Computed values

Crystal & System & Method & Remark & Result \\
\hline
amorphous In-Ga-Zn-O (In:Ga:Zn = 2:1:1) & O atom (bonded to 3 In and 1 Zn; 3.47 Å from the defect) at interstitial H (charge +1; as a hydroxyl; nearest metals In at 2.6 Å, In at 2.8 Å, Ga at 2.8 Å, In at 2.9 Å and Ga at 3.1 Å) & r2SCAN meta-GGA & such values missed their lab check; a learned potential made the glass & C_Q(¹⁷O) 3.39 MHz; electric-field-gradient (EFG) asymmetry η 0.32 \\
InGaZnO$_{4}$ in a low-density amorphous state at 5.24 g/cm³ & O atom (bonded to 1 In and 2 Ga at 1.83 to 2.07 Å), quenched, defect-free, sample ID 4 & r2SCAN with semicore states & such values missed their lab check; a learned potential made the glass & C_Q(¹⁷O) 4.70 MHz \\
amorphous In$_{2}$O$_{3}$ (a-In$_{2}$O$_{3}$) & O atom (bonded to 4 In; 3.90 Å from the defect) at an O vacancy holding one H (charge -1; as H on metal; the missing O was bonded to 3 In; nearest metals In at 1.4 Å, In at 1.9 Å, In at 2.3 Å, In at 3.1 Å and In at 3.8 Å) & HSE06 on r2SCAN geometries & such values missed their lab check; a learned potential made the glass; metals trap two of the electrons, and in HSE06 such forms are almost never as stable as charge +1 & C_Q(¹⁷O) 2.88 MHz \\
amorphous In-Ga-Zn oxide (In:Ga:Zn = 2:1:2) & O atom (bonded to 1 In, 1 Ga and 2 Zn; 2.72 Å from the defect) at an O vacancy holding one H (charge -1; as H on metal; the missing O was bonded to 1 In, 1 Ga and 1 Zn; nearest metals Ga at 1.8 Å, Zn at 2.0 Å, In at 2.5 Å, Zn at 3.0 Å and Zn at 3.3 Å) & r2SCAN meta-GGA & such values missed their lab check; a learned potential made the glass; it may ionize in a larger cell; metals trap two of the electrons, and in HSE06 such forms are almost never as stable as charge +1; includes a lasting rearrangement of the glass & C_Q(¹⁷O) -2.88 MHz; electric-field-gradient (EFG) asymmetry η 0.50 \\
amorphous In-Ga-Zn-O (In:Ga:Zn = 1:2:1) & O atom (bonded to 3 Ga at 1.84 to 1.92 Å), quenched, defect-free, sample ID 2 & LAK on r2SCAN geometries & such values missed their lab check; a learned potential made the glass & C_Q(¹⁷O) 3.96 MHz \\
amorphous In-Ga-Zn-O (In:Ga:Zn = 1:3:2) & O atom (bonded to 2 Ga and 1 Zn; 2.69 Å from the defect) at an O vacancy (charge 0; the missing O was bonded to 1 In, 1 Ga and 1 Zn; nearest metals Zn at 1.7 Å, In at 2.0 Å, Ga at 2.6 Å, Zn at 3.2 Å and Ga at 3.6 Å) & LAK on r2SCAN geometries & such values missed their lab check; a learned potential made the glass; the sign means little, as η is near 1 & C_Q(¹⁷O) -5.73 MHz \\
indium gallium oxide (amorphous, 1 In per 2 Ga) & O atom (bonded to 2 Ga; 3.71 Å from the defect) at interstitial H (charge -1; as a hydroxyl; nearest metals In at 2.6 Å, In at 2.7 Å, Ga at 2.9 Å, Ga at 3.0 Å and Ga at 3.2 Å) & HSE06 on r2SCAN geometries & such values missed their lab check; a learned potential made the glass; metals trap two of the electrons, and in HSE06 such forms are almost never as stable as charge +1; includes a lasting rearrangement of the glass & C_Q(¹⁷O) 5.60 MHz \\
amorphous In-Ga-Zn-O (In:Ga:Zn = 1:3:6) & O atom (bonded to 3 Zn; 1.65 Å from the defect) at interstitial H (charge +1; as a hydroxyl; nearest metals Zn at 2.4 Å, Ga at 2.5 Å, Zn at 2.6 Å, Zn at 2.8 Å and Zn at 2.9 Å) & LAK on r2SCAN geometries & such values missed their lab check; a learned potential made the glass & C_Q(¹⁷O) 2.48 MHz \\
amorphous In-Ga-Zn-O (In:Ga:Zn = 10:1:1) & O atom (bonded to 2 In and 1 Ga; 3.04 Å from the defect) at interstitial H (charge -1; as H on metal; nearest metals In at 1.9 Å, In at 2.3 Å, In at 2.9 Å, Ga at 3.1 Å and Ga at 3.4 Å) & LAK on r2SCAN geometries & such values missed their lab check; a learned potential made the glass; usually not the lowest form at this charge & C_Q(¹⁷O) 4.38 MHz \\
amorphous In-Ga oxide (In:Ga = 1:1) & O atom (bonded to 1 In and 3 Ga; 2.67 Å from the defect) at interstitial H (charge +1; as a hydroxyl; nearest metals Ga at 2.4 Å, Ga at 2.5 Å, In at 2.5 Å, In at 2.6 Å and Ga at 3.1 Å) & r2SCAN meta-GGA & such values missed their lab check; a learned potential made the glass & C_Q(¹⁷O) 2.31 MHz; electric-field-gradient (EFG) asymmetry η 0.59 \\
amorphous In-Ga-Zn-O (In:Ga:Zn = 1:1:2) & O atom (bonded to 2 In, 1 Ga and 1 Zn; 3.99 Å from the defect) at an O vacancy (charge +2; the missing O was bonded to 1 In, 1 Ga and 2 Zn; nearest metals Zn at 2.4 Å, In at 2.4 Å, Zn at 2.6 Å, Ga at 2.8 Å and Ga at 3.6 Å) & HSE06 on r2SCAN geometries & such values missed their lab check; a learned potential made the glass; includes a lasting rearrangement of the glass & C_Q(¹⁷O) 2.76 MHz \\
amorphous In-Ga-Zn oxide (In:Ga:Zn = 3:1:2) & O atom (bonded to 1 In, 1 Ga and 2 Zn at 1.85 to 2.43 Å), defect-free, quenched sample 3 & LAK on r2SCAN geometries & such values missed their lab check; a learned potential made the glass & C_Q(¹⁷O) -3.64 MHz \\
amorphous In-Ga-Zn-O (In:Ga:Zn = 3:1:1) & O atom (bonded to 4 In; 3.42 Å from the defect) at an O vacancy (charge +2; the missing O was bonded to 4 In; nearest metals In at 2.3 Å, In at 2.4 Å, In at 2.5 Å, In at 2.6 Å and In at 3.6 Å) & HSE06 on r2SCAN geometries & such values missed their lab check; a learned potential made the glass & C_Q(¹⁷O) 3.00 MHz \\
amorphous In-Ga-Zn-O (In:Ga:Zn = 4:2:3) & O atom (bonded to 2 In and 2 Zn; 3.03 Å from the defect) at interstitial H (charge +1; as a hydroxyl; nearest metals Ga at 2.4 Å, In at 2.7 Å, Ga at 2.8 Å, In at 2.8 Å and In at 2.8 Å) & LAK on r2SCAN geometries & such values missed their lab check; a learned potential made the glass & C_Q(¹⁷O) -2.56 MHz \\
amorphous In-Ga-Zn-O (In:Ga:Zn = 2:2:1) & O atom (bonded to 2 In and 1 Ga at 1.82 to 2.15 Å), quenched, defect-free, sample ID 7 & HSE06 on r2SCAN geometries & such values missed their lab check; a learned potential made the glass; the sign means little, as η is near 1 & C_Q(¹⁷O) 4.42 MHz \\
amorphous In-Ga-Zn-O (In:Ga:Zn = 1:1:4) & O atom (bonded to 1 Ga and 2 Zn at 1.85 to 1.97 Å), quenched, defect-free, sample ID 2 & r2SCAN with semicore states & such values missed their lab check; a learned potential made the glass & C_Q(¹⁷O) 4.50 MHz \\